compound  space group  theory  result
ordered La₃NSe₁.₅S₀.₅  C2/m  r²SCAN  elastic stiffness C46 18.3 GPa
V2MnRh9  P4/mmm  r²SCAN  elastic stiffness C11 394 GPa; elastic stiffness C12 185 GPa; elastic stiffness C13 180 GPa; elastic stiffness C33 389 GPa; elastic stiffness C44 180 GPa; elastic stiffness C66 198 GPa
Hf4Co4Si7  I4/mmm  r²SCAN  elastic stiffness C11 391 GPa; elastic stiffness C12 124 GPa; elastic stiffness C13 89.4 GPa; elastic stiffness C33 392 GPa; elastic stiffness C44 116 GPa; elastic stiffness C66 145 GPa
Cs2KPaSe4  P2/m  r²SCAN+rVV10  elastic stiffness C11 39.9 GPa; elastic stiffness C12 13.5 GPa; elastic stiffness C13 16.6 GPa; elastic stiffness C22 56.4 GPa; elastic stiffness C23 19.8 GPa; elastic stiffness C33 55.4 GPa
CsPrS2  P63/mmc  r²SCAN+rVV10  elastic stiffness C11 76.4 GPa; elastic stiffness C12 27.7 GPa; elastic stiffness C13 25.3 GPa; elastic stiffness C33 77.4 GPa; elastic stiffness C44 23.6 GPa
SrMgPt  Pnma  r²SCAN  elastic stiffness C44 39.5 GPa; elastic stiffness C55 24.8 GPa; elastic stiffness C66 31.7 GPa
Bi₄As₂S₃  P-3m1  r²SCAN+rVV10  elastic stiffness C11 110 GPa; elastic stiffness C12 29.6 GPa; elastic stiffness C13 24.9 GPa; elastic stiffness C33 47.9 GPa; elastic stiffness C44 27.1 GPa; elastic stiffness C14 -13.7 GPa
SrZr₄(PO₄)₆  R-3  r²SCAN  elastic stiffness C11 103 GPa; elastic stiffness C12 13.5 GPa; elastic stiffness C13 57.7 GPa; elastic stiffness C33 143 GPa; elastic stiffness C44 62.5 GPa; elastic stiffness C14 -13.5 GPa
KHTeOF₄  P2₁  r²SCAN  elastic stiffness C44 5.0 GPa; elastic stiffness C55 10.6 GPa; elastic stiffness C66 8.8 GPa; elastic stiffness C15 3.5 GPa; elastic stiffness C25 1.5 GPa; elastic stiffness C35 4.0 GPa
Pb₂RhF₇  P2₁/c  r²SCAN  elastic stiffness C46 1.2 GPa
Cd2Ge2AsP3  C2  r²SCAN  elastic stiffness C44 47.1 GPa; elastic stiffness C55 31.4 GPa; elastic stiffness C66 49.6 GPa; elastic stiffness C15 -15.5 GPa; elastic stiffness C25 1.7 GPa; elastic stiffness C35 9.5 GPa
La2O2Se  I4/mmm  r²SCAN  elastic stiffness C11 167 GPa; elastic stiffness C12 39.3 GPa; elastic stiffness C13 37.5 GPa; elastic stiffness C33 120 GPa; elastic stiffness C44 9.6 GPa; elastic stiffness C66 52.0 GPa
Sc4ZnGaAl2  R-3m  r²SCAN  elastic stiffness C11 178 GPa; elastic stiffness C12 46.3 GPa; elastic stiffness C13 21.3 GPa; elastic stiffness C33 203 GPa; elastic stiffness C44 40.4 GPa; elastic stiffness C14 -35.2 GPa
ω-FeCu₂Al₇  -  r²SCAN  elastic stiffness C11 232 GPa; elastic stiffness C12 66.2 GPa; elastic stiffness C13 70.5 GPa; elastic stiffness C33 224 GPa; elastic stiffness C44 91.3 GPa; elastic stiffness C66 60.4 GPa
Y5Ga2Bi2  Cmce  r²SCAN+rVV10  elastic stiffness C44 34.5 GPa; elastic stiffness C55 44.4 GPa; elastic stiffness C66 17.2 GPa
La₂Co₃RhAs₄  P-4m2  r²SCAN  elastic stiffness C11 221 GPa; elastic stiffness C12 74.1 GPa; elastic stiffness C13 91.3 GPa; elastic stiffness C33 221 GPa; elastic stiffness C44 81.7 GPa; elastic stiffness C66 48.0 GPa
EuTl₃  Pm-3m  r²SCAN  elastic stiffness C11 53.4 GPa; elastic stiffness C12 29.8 GPa; elastic stiffness C44 20.8 GPa
Co₂CuGe₂  Pmma  r²SCAN  elastic stiffness C11 317 GPa; elastic stiffness C12 108 GPa; elastic stiffness C13 102 GPa; elastic stiffness C22 301 GPa; elastic stiffness C23 110 GPa; elastic stiffness C33 315 GPa
Sc₂AuZn₃  Pmm2  r²SCAN  elastic stiffness C11 129 GPa; elastic stiffness C12 51.9 GPa; elastic stiffness C13 47.3 GPa; elastic stiffness C22 193 GPa; elastic stiffness C23 77.5 GPa; elastic stiffness C33 207 GPa
Sc₄SiTeSe₂  P2/m  r²SCAN  elastic stiffness C11 138 GPa; elastic stiffness C12 43.0 GPa; elastic stiffness C13 49.3 GPa; elastic stiffness C22 142 GPa; elastic stiffness C23 52.6 GPa; elastic stiffness C33 132 GPa
LaY2Ru  Cmcm  r²SCAN  elastic stiffness C11 95.5 GPa; elastic stiffness C12 29.9 GPa; elastic stiffness C13 37.4 GPa; elastic stiffness C22 63.4 GPa; elastic stiffness C23 21.5 GPa; elastic stiffness C33 70.2 GPa
CuInHfSe₃  P2₁/m  r²SCAN  elastic stiffness C44 25.0 GPa; elastic stiffness C55 16.9 GPa; elastic stiffness C66 15.6 GPa; elastic stiffness C15 0.4 GPa; elastic stiffness C25 -0.5 GPa; elastic stiffness C35 19.4 GPa
C₈H₈O₄F₂  P-1  r²SCAN+rVV10  elastic stiffness C11 31.7 GPa; elastic stiffness C12 14.1 GPa; elastic stiffness C13 13.3 GPa; elastic stiffness C22 40.1 GPa; elastic stiffness C23 7.0 GPa; elastic stiffness C33 23.1 GPa
Zr₃Ga₃Al  C2/m  r²SCAN  elastic stiffness C44 116 GPa; elastic stiffness C55 66.3 GPa; elastic stiffness C66 82.7 GPa; elastic stiffness C15 -1.8 GPa; elastic stiffness C25 -0.6 GPa; elastic stiffness C35 0.8 GPa